Computed values

With r²SCAN+rVV10, we obtain for initially unpassivated, dimerized diamond (100) in the symmetric (2×1) structure, after adsorbing 4.0 chlorine atoms per nm² (1.01 nm² cell) (remark: r2SCAN+rVV10's magnetism here may be an artefact) a ⟨q_Bader⟩, added Cl, CN_C = 1 of -0.22 e and a mean Cl-C bond length for added Cl bonded to 1 C of 1.766 Å.
With r²SCAN+rVV10, we obtain for Si(111)(2×2) + 15.6 F/nm², adsorbed on the bare adatom–rest-atom surface (1.53 nm² cell) (remark: a rebuilt layer, which a real surface needn't reach) a ⟨q_Bader⟩, added F, CN_Si = 1 of -0.86 e and a mean F-Si bond length for added F bonded to 1 Si of 1.579 Å.
With r²SCAN+rVV10, we obtain for GaN(10-10) whose top Ga and N atoms carry one NH2 and one H respectively, after adsorbing 1.0 HCl per nm² (0.99 nm² cell) a mean Bader charge (added Cl held by hydrogen bonds alone) of -0.78 e.
Calculations on SrO-terminated tetragonal SrTiO3(001), initially bare, with 7.4 O per nm² each replaced by 2 Cl (1.21 nm² cell) with r²SCAN+rVV10 (remark: a rebuilt layer, which a real surface needn't reach) yield a mean Bader charge (added Cl bonded to 3 Sr and 1 Ti, with at least one of those over 0.6 Å above it) of -0.77 e, a mean Cl-Ti bond length (added Cl bonded to 3 Sr and 1 Ti, with at least one of those over 0.6 Å above it) of 2.541 Å and a mean Cl-Sr bond length (added Cl bonded to 3 Sr and 1 Ti, with at least one of those over 0.6 Å above it) of 3.028 Å.
Calculations on the tungsten (110) surface with a half-monolayer (2×1) oxygen overlayer in threefold hollow sites, after adsorption of 10.6 fluorine atoms per square nanometer (1.13 nm² cell) with r²SCAN+rVV10 (remark: a rebuilt layer, which a real surface needn't reach) yield a ⟨q_Bader⟩, added F, CN_W = 1 of -0.59 e and a mean F-W bond length for added F bonded to 1 W of 1.845 Å.
Calculations on N-adsorbed Ru(10-10) (θ = 13.1 N/nm², initially adsorbate-free surface) (0.92 nm² cell) with r²SCAN+rVV10 (remark: a rebuilt layer, which a real surface needn't reach; r2SCAN+rVV10's magnetism here may be an artefact) yield a ⟨q_Bader⟩, added N, CN_Ru = 3 of -0.91 e and a mean N-Ru bond length for added N bonded to 3 Ru of 1.918 Å.
Calculations on a rearranged form of fluorinated monoclinic HfO2(-111), with F, after adsorbing 0.8 HF per nm² (1.31 nm² cell) with r²SCAN+rVV10 (remark: a rebuilt layer, which a real surface needn't reach) yield a ⟨q_Bader⟩, added H, CN_F = 1 of 0.77 e and a mean H-F bond length for added H bonded to 1 F of 0.999 Å.